DFT results

| Formula | Space group | System | expt. | Functional | Remark | CBM effective mass [m₀] |
|---|---|---|---|---|---|---|
| In2O3 | P-3m1, no. 164 | - | In2O3 (cubic, Ia-3): electron mass = 0.3 m_e | r²SCAN | - | 0.16 |
| monoclinic Na2CO3 | - | - | - | r²SCAN | - | 0.61 |
| Ba2ZrTiO6 | P4/mmm | at 4 GPa | - | PW91 | doubtful | 0.69 |
| beta-Sn3N4 | P63/m, no. 176 | - | - | r2SCAN+rVV10 | - | 0.10 |